Computed values

| crystal | case | method | remark | result |
|---|---|---|---|---|
| reaction Al(CH3)2(Cp)* → Al(CH3)(Cp)* + CH3* on Al-terminated θ-CuAl2(001) | - | harmonic transition-state theory on rev-vdW-DF2 | this method missed its lab check on barriers; an adsorbate's ring lies on the surface, and has nearly left its metal | log10 of the forward rate constant in s⁻¹ at 200 °C 11.6; log10 of the forward rate constant in s⁻¹ at 300 °C 11.9; log10 of the forward rate constant in s⁻¹ at 400 °C 12.1 |
| HCOOH* dissociation to CHOH* + O* on Cl/Ir(111) with 7.8 Cl atoms/nm² | 1.03 nm² cell | harmonic transition-state theory on r2SCAN+rVV10//rev-vdW-DF2 | the same calculation in rev-vdW-DF2 missed its lab check on clean surfaces' barriers; the layer rearranges into a higher form than its reference, and a lower one may exist; the search may have missed a lower arrangement of the layer | log10 of the forward rate constant in s⁻¹ at 200 °C -6.3; log10 of the forward rate constant in s⁻¹ at 300 °C -3.5; log10 of the forward rate constant in s⁻¹ at 400 °C -1.5; log10 of the reverse rate constant in s⁻¹ at 300 °C, per site at unit coverages 4.2; log10 γ (reaction probability per gas-phase collision with the surface, no blocking by the layer, 300 °C) -16.2 |
| the reaction SiHF3* → SiF3* + H* on Si-terminated HfSi(210) (axes b < c < a) | - | harmonic transition-state theory on rev-vdW-DF2 | this method missed its lab check on barriers | log10 of the forward rate constant in s⁻¹ at 200 °C 12.6; log10 of the forward rate constant in s⁻¹ at 300 °C 12.7; log10 of the forward rate constant in s⁻¹ at 400 °C 12.8; log10 of the reverse rate constant in s⁻¹ at 300 °C, per site at unit coverages 11.6; log10 of the reaction probability per incident gas molecule at 300 °C 0.0 |
| reaction Rh(acac)3* → Rh(acac)2* + acac* on Rh(111) precovered with 3.8 CO per nm² | 1.57 nm² cell, acac: acetylacetonate | harmonic transition-state theory on optB88-vdW//rev-vdW-DF2 | the same calculation in rev-vdW-DF2 missed its lab check on clean surfaces' barriers; DFT didn't follow the whole path; may be too fast, as any rise to the separated fragments isn't counted | log10 of the forward rate constant in s⁻¹ at 200 °C 0.9; log10 of the forward rate constant in s⁻¹ at 300 °C 3.1; log10 of the forward rate constant in s⁻¹ at 400 °C 4.6 |
| reaction NiCp(NO)* → Ni(cyclo[CCHCHCHCH])(NO)* + H* on Ni/Si-terminated NiSi(111) precovered with 5.2 Cl per nm² | 1.16 nm² cell | harmonic transition-state theory on rev-vdW-DF2 | this method missed its lab check on clean surfaces' barriers; the layer rearranges into a higher form than its reference, and a lower one may exist; the barrier may be too high, as the path starts above the reactants' lowest state; the search may have missed a lower arrangement of the layer; may be too fast, as any rise to the separated fragments isn't counted | log10 of the forward rate constant in s⁻¹ at 200 °C -10.6; log10 of the forward rate constant in s⁻¹ at 300 °C -6.4; log10 of the forward rate constant in s⁻¹ at 400 °C -3.5 |
| the reaction tmeda* → CH3N(CH3)CH2CH2* + N(CH3)2* on Al-terminated Ni2Al3(10-11) | tmeda: tetramethylethylenediamine | harmonic transition-state theory on rev-vdW-DF2 | this method missed its lab check on barriers | log10 of the forward rate constant in s⁻¹ at 200 °C 3.8; log10 of the forward rate constant in s⁻¹ at 300 °C 5.6; log10 of the forward rate constant in s⁻¹ at 400 °C 6.9; log10 of the reverse rate constant in s⁻¹ at 300 °C, per site at unit coverages -12.7; log10 of the reaction probability per incident gas molecule at 300 °C -0.3 |
| SiBr3CH3* → SiBr3* + CH3* on the Si-terminated TiSi(210) surface (b < c < a) | - | harmonic transition-state theory on rev-vdW-DF2 | this method missed its lab check on barriers; only an estimate, as no saddle converged | log10 of the forward rate constant in s⁻¹ at 200 °C 6.2; log10 of the forward rate constant in s⁻¹ at 300 °C 7.4; log10 of the forward rate constant in s⁻¹ at 400 °C 8.2; log10 of the reverse rate constant in s⁻¹ at 300 °C, per site at unit coverages 0.5; log10 of the reaction probability per incident gas molecule at 300 °C -2.9 |
| MoF5* dissociation to MoF4* + F* on Zn/Mo(110) with 14.3 Zn atoms/nm² | 1.12 nm² cell | harmonic transition-state theory on optB88-vdW//rev-vdW-DF2 | the same calculation in rev-vdW-DF2 missed its lab check on clean surfaces' barriers; the barrier may be too high, as the path starts above the reactants' lowest state; may be too fast, as any rise to the separated fragments isn't counted | log10 of the forward rate constant in s⁻¹ at 200 °C 10.6; log10 of the forward rate constant in s⁻¹ at 300 °C 11.1; log10 of the forward rate constant in s⁻¹ at 400 °C 11.5; log10 of the reaction probability per incident gas molecule at 300 °C 0.0 |
| splitting of SiF3CH3* into CH3* and SiF3* on the Mo5Si3(110) surface with silicon as the outermost layer | - | harmonic transition-state theory on rev-vdW-DF2 | this method missed its lab check on barriers | log10 of the forward rate constant in s⁻¹ at 200 °C -7.7; log10 of the forward rate constant in s⁻¹ at 300 °C -4.4; log10 of the forward rate constant in s⁻¹ at 400 °C -2.2; log10 of the reverse rate constant in s⁻¹ at 300 °C, per site at unit coverages -6.8; log10 of the reaction probability per incident gas molecule at 300 °C -17.5 |
| H transfer to the surface (SiHCl3* → SiCl3* + H*) on the Si-terminated NbSi2(10-12) slab with a preadsorbed Cl layer of 9.1 atoms nm⁻² | 1.53 nm² cell | harmonic transition-state theory on rev-vdW-DF2 | this method missed its lab check on clean surfaces' barriers; the surface itself rearranges; the layer rearranges into a lower form than its reference; an adsorbed state may be short-lived; the layer has a lower arrangement that the search missed; counts from the reactant's rearranged layer; the top may be too high, as its layer is in a higher form than the reactant's; the search may have missed a lower arrangement of the layer; may include a further rebuilding of the surface; may be too fast, as any rise to the separated fragments isn't counted | log10 of the forward rate constant in s⁻¹ at 200 °C -5.5; log10 of the forward rate constant in s⁻¹ at 300 °C -2.4; log10 of the forward rate constant in s⁻¹ at 400 °C -0.2 |
| the reaction (CH3)2NNH2* → N(CH3)2* + NH2* on Ru(0001) precovered with 2.9 CH2CHCH2 per nm² | 1.02 nm² cell | harmonic transition-state theory on r2SCAN+rVV10//rev-vdW-DF2 | the same calculation in rev-vdW-DF2 missed its lab check on clean surfaces' barriers; may be too fast, as any rise to the separated fragments isn't counted | log10 of the forward rate constant in s⁻¹ at 200 °C 8.4; log10 of the forward rate constant in s⁻¹ at 300 °C 9.2; log10 of the forward rate constant in s⁻¹ at 400 °C 9.8 |
| reaction SiH4* → SiH3* + H* on Si-terminated NiSi2(111) precovered with 5.2 CH2CHCH2 per nm² | 1.15 nm² cell | harmonic transition-state theory on rev-vdW-DF2 | this method missed its lab check on clean surfaces' barriers; the surface itself rearranges; the layer has a lower arrangement that the search missed; the search may have missed a lower arrangement of the layer | log10 of the forward rate constant in s⁻¹ at 200 °C -4.1; log10 of the forward rate constant in s⁻¹ at 300 °C -1.6; log10 of the forward rate constant in s⁻¹ at 400 °C 0.1; log10 of the reverse rate constant in s⁻¹ at 300 °C, per site at unit coverages -3.6 |
| reaction Al(N(CH3)2)2(Cp)* → Al(N(CH3)2)2* + (Cp)* on Al/Cu-terminated η2-CuAl(001) (axes b < c < a) | - | harmonic transition-state theory on optB88-vdW//rev-vdW-DF2 | the same calculation in rev-vdW-DF2 missed its lab check on barriers; an adsorbate's ring lies on the surface, and has nearly left its metal; the barrier may be too low, as DFT didn't follow the whole path | log10 of the forward rate constant in s⁻¹ at 200 °C 5.4; log10 of the forward rate constant in s⁻¹ at 300 °C 7.0; log10 of the forward rate constant in s⁻¹ at 400 °C 8.2 |
| *CH3C(C)C(C)CH2 → *CH2C(C)C(C)CH2 + *H on the Al/Ru-terminated RuAl(110) facet | - | harmonic transition-state theory on rev-vdW-DF2 | this method missed its lab check on barriers | log10 of the forward rate constant in s⁻¹ at 200 °C 6.7; log10 of the forward rate constant in s⁻¹ at 300 °C 7.7; log10 of the forward rate constant in s⁻¹ at 400 °C 8.4; log10 of the reverse rate constant in s⁻¹ at 300 °C, per site at unit coverages 5.7 |
| the reaction Al(CH3)3Cl* → Al(CH3)3* + Cl* on Al-terminated NiAl(100) | - | harmonic transition-state theory on optB88-vdW//rev-vdW-DF2 | the same calculation in rev-vdW-DF2 missed its lab check on barriers; a bond is so stretched that an adsorbate may be little more than its pieces | log10 of the forward rate constant in s⁻¹ at 200 °C 12.3; log10 of the forward rate constant in s⁻¹ at 300 °C 12.3; log10 of the forward rate constant in s⁻¹ at 400 °C 12.3 |
| TiBr4* + H* → TiBr3* + HBr* on Si-terminated C54-TiSi2(111) at a precoverage of 17.6 H/nm² | 1.36 nm² cell | harmonic transition-state theory on RPBE//rev-vdW-DF2 | the surface itself rearranges; an adsorbed state may be short-lived; the layer has a lower arrangement that the search missed; the barrier may be too high, as the path starts above the reactants' lowest state; the layer rearranges into a higher form than its reference, and a lower one may exist; the search may have missed a lower arrangement of the layer; may include a further rebuilding of the surface; the path's real top is probably higher; only an estimate, as no saddle converged; may be too fast, as any rise to the separated fragments isn't counted | lg(k_f/s⁻¹) at 200 °C, site-normalised, unit coverages -15.1; lg(k_f/s⁻¹) at 300 °C, site-normalised, unit coverages -10.2; lg(k_f/s⁻¹) at 400 °C, site-normalised, unit coverages -6.7 |